DFT results

Q: What does PET-OMat-S (machine-learned potential) give for ReCr<sub>3</sub> [P4/mmm]?
A: The enthalpy of formation is 0.03 eV atom⁻¹.

Task: estimate the PBEsol result for AlYLa<sub>2</sub>O<sub>6</sub> [P4/mmm].
Answer: enthalpy of formation -3.19 eV atom⁻¹

Task: estimate the r2SCAN result for HgMgSeTe [Pmm2] (remark: doubtful: it includes the strain energy of another functional's geometry).
Answer: enthalpy of formation -0.71 eV atom⁻¹

Q: What does r2SCAN give for cubic antiperovskite SnSr<sub>3</sub>O?
A: The enthalpy of formation is -1.70 eV atom⁻¹.

Task: estimate the LDA result for ordered Sn<sub>0.5</sub>Si<sub>0.5</sub>O<sub>2</sub> [P6<sub>3</sub>mc] (remark: doubtful: it includes the strain energy of another functional's geometry).
Answer: enthalpy of formation -2.23 eV atom⁻¹

Q: What does MS2 give for potassium hexachloroniobate(V) (KNbCl<sub>6</sub>) [P2<sub>1</sub>] (remark: doubtful: it includes the strain energy of another functional's geometry)?
A: The enthalpy of formation is -1.59 eV atom⁻¹.

Q: What does PBEsol give for Ru<sub>2</sub>CsO<sub>6</sub> [Fd-3m] (remark: doubtful)?
A: The enthalpy of formation is -1.21 eV atom⁻¹.

Q: What does PBEsol give for LaScIn2O6 [R32]?
A: The enthalpy of formation is -2.42 eV atom⁻¹.